PET-OMAD-S (machine-learned potential) predicts that MoIrGe<sub>2</sub> (molybdenum iridium germanide) (P2<sub>1</sub>) has a Voigt–Reuss–Hill shear modulus of 73.65 GPa, an E<sub>VRH</sub> of 194.8 GPa, a Poisson's ratio from the Hill-averaged bulk and shear moduli of 0.323, a longitudinal sound speed in the polycrystalline material of 4.811 km/s, a transverse elastic wave velocity in the polycrystal of 2.461 km/s and a Debye temperature from elastic wave velocities of 334.4 K. MACE-MPA-0 (machine-learned potential) gives Ta<sub>6</sub>WC<sub>7</sub> (tantalum tungsten carbide) (C2/m) a Voigt–Reuss–Hill shear modulus of 199.6 GPa, an E<sub>VRH</sub> of 510.9 GPa, a Poisson's ratio from the Hill-averaged bulk and shear moduli of 0.280, a longitudinal sound speed in the polycrystalline material of 6.716 km/s, a transverse elastic wave velocity in the polycrystal of 3.712 km/s and a Debye temperature from elastic wave velocities of 552.2 K. PET-OMAD-S (machine-learned potential) gives L12 AuAg3 (Pm-3m) a Voigt–Reuss–Hill shear modulus of 41.59 GPa, an E<sub>VRH</sub> of 112.1 GPa, an elastic modulus C<sub>11</sub> of 161.4 GPa, an elastic modulus C<sub>12</sub> of 103.4 GPa and an elastic modulus C<sub>44</sub> of 52.93 GPa. PET-OMat-S (machine-learned potential) gives CdCo<sub>3</sub>O<sub>4</sub> (cadmium cobalt oxide) (Cm) (remark: not the ground state) a Voigt–Reuss–Hill shear modulus of 27.56 GPa, an E<sub>VRH</sub> of 76.63 GPa, a Poisson's ratio from the Hill-averaged bulk and shear moduli of 0.390, a longitudinal sound speed in the polycrystalline material of 5.281 km/s, a transverse elastic wave velocity in the polycrystal of 2.240 km/s and a Debye temperature from elastic wave velocities of 317.9 K. GFN1-xTB (tight binding) predicts that Al2PAs (P3m1) has a Voigt–Reuss–Hill shear modulus of 32.97 GPa, an E<sub>VRH</sub> of 85.23 GPa, an elastic modulus C<sub>11</sub> of 116.8 GPa, an elastic modulus C<sub>12</sub> of 51.84 GPa, an elastic modulus C<sub>13</sub> of 35.55 GPa and an elastic modulus C<sub>33</sub> of 137.3 GPa. PET-OMat-S (machine-learned potential) predicts that Cd<sub>3</sub>SeTe<sub>2</sub> (Imm2) has a Voigt–Reuss–Hill shear modulus of 14.00 GPa, an E<sub>VRH</sub> of 37.31 GPa, a Poisson's ratio from the Hill-averaged bulk and shear moduli of 0.332, a longitudinal sound speed in the polycrystalline material of 3.199 km/s, a transverse elastic wave velocity in the polycrystal of 1.603 km/s and a Debye temperature from elastic wave velocities of 165.1 K. MACE-MPA-0 (machine-learned potential) predicts that the Ir-Co-Al compound IrCoAl<sub>4</sub> (Cmmm) has a Voigt–Reuss–Hill shear modulus of 72.31 GPa and an E<sub>VRH</sub> of 185.6 GPa. PET-MAD-S 1.6 (machine-learned potential) gives Cu<sub>2</sub>C (copper carbide) (Pnnm) (remark: doubtful: it relaxed to a cell whose proportions differ from the given one's by over 8%) a Voigt–Reuss–Hill shear modulus of 37.25 GPa, an E<sub>VRH</sub> of 104.1 GPa, a Poisson's ratio from the Hill-averaged bulk and shear moduli of 0.397, a longitudinal sound speed in the polycrystalline material of 5.505 km/s, a transverse elastic wave velocity in the polycrystal of 2.275 km/s and a Debye temperature from elastic wave velocities of 347.8 K.